DFT results

The (100) surface of Pt4Ni4Ga in I4/mmm (7.8 Å film) was studied in DFT-LDA (remark: doubtful), where its work function Φ equals 4.87 eV.